Computed values

* hafnium osmium boride (HfOsB2) in Pnma, no. 62: r2SCAN meta-GGA formation energy per atom -0.7 eV/atom
* cerium iridium aluminum silicide (CeIr2AlSi) in P4/nmm, no. 129: GGA-PBE formation energy per atom -1.0 eV/atom
* magnesium ruthenium iridium silicide (Mg2Ru4IrSi3) in R3m, no. 160: r2SCAN meta-GGA formation energy per atom -0.5 eV/atom
* thallium strontium iodide (TlSrI3) in R3c, no. 161: HSEsol formation energy per atom -1.4 eV/atom
* molybdenum oxide (MoO3) in Ima2, no. 46: r²SCAN+U formation energy per atom -1.9 eV/atom [measured: MoO3 (Pnma): formation enthalpy -176.5 kcal/mol (291 K)]
* Zr2Nb7Cu intermetallic in R-3m, no. 166: r2SCAN meta-GGA formation energy per atom 0.0 eV/atom
* Bi4SnTe7 in P-3m1: optB86b-vdW formation energy per atom -0.2 eV/atom [measured: formation enthalpy -255.8 kJ/mol, or -0.2209 eV/atom (298 K, EMF)]
* MnReBr6 in Imm2: r²SCAN+U+rVV10 formation energy per atom -0.7 eV/atom
* CsAg2F5 in C2/c: r²SCAN+rVV10 formation energy per atom -1.8 eV/atom
* manganese nickel beryllium phosphide (MnNiBe2P) in P4/nmm, no. 129: r²SCAN+rVV10 formation energy per atom -0.3 eV/atom
* Lu2ZrRh3 in P-3m1: GGA-PBE formation energy per atom -0.9 eV/atom
* Cr2B in Fddd: GGA-PBE formation energy per atom -0.4 eV/atom
* barium iron silicide (BaFeSi) in P4/nmm, no. 129, nonmagnetic calculation: r²SCAN+rVV10 formation energy per atom -0.2 eV/atom
* LaPd in Pnma: r2SCAN meta-GGA formation energy per atom -0.8 eV/atom [measured: LaPd (Cmcm): formation enthalpy -150 kJ/mol, or -0.79 eV/atom (298 K, high temperature calorimetry)]
* calcium iron nitride (Ca2FeN2) in I4/mmm, no. 139: r2SCAN meta-GGA formation energy per atom -0.8 eV/atom
* Sc2ZrAs2Se2 in P6_3/mmc, no. 194: r²SCAN+rVV10 formation energy per atom -1.5 eV/atom
* LuYBr6 in R-3: r²SCAN+rVV10 formation energy per atom -2.1 eV/atom
* CsKV2S4 in I-4: GGA-PBE formation energy per atom -1.0 eV/atom
* Ba5Bi2O9Cl2 in R-3m, no. 166: r2SCAN meta-GGA formation energy per atom -2.3 eV/atom
* K2NiF4-type Ba2ZrS4: GGA-PBE formation energy per atom -1.9 eV/atom
* Mn3Ni3SbAs2 in Imm2: r2SCAN meta-GGA formation energy per atom -0.4 eV/atom
* C14 Laves phase ThMn2: r2SCAN meta-GGA formation energy per atom 0.0 eV/atom
* NaGeCl3 in Pnma: r²SCAN+rVV10 formation energy per atom -1.4 eV/atom
* cesium praseodymium molybdenum oxide (CsPrMo2O8) in Pccm, no. 49: HSE06 hybrid DFT formation energy per atom -2.4 eV/atom